Simulation summary

Calculations on EuSiSb2 [P3m1] with DFT (PBEsol) yield a ⟨v_F⟩ of 2.707 10⁵ m/s and a highest spin moment of any atom of 6.728 μ_B. Calculations on InBAsP [Pmn2_1] with DFT (PBE) yield a computed bandgap of 0.23 eV.